DFT results

Task: estimate the PBEsol result for K2PdAgF6 [No. 225].
Answer: average volume per atom 16 Å³/atom